First-principles data

Sc7Ge2Te2 [Imm2]; r²SCAN; elastic constant (C44) 38.9 GPa; elastic constant (C55) 57.0 GPa; elastic constant (C66) 58.4 GPa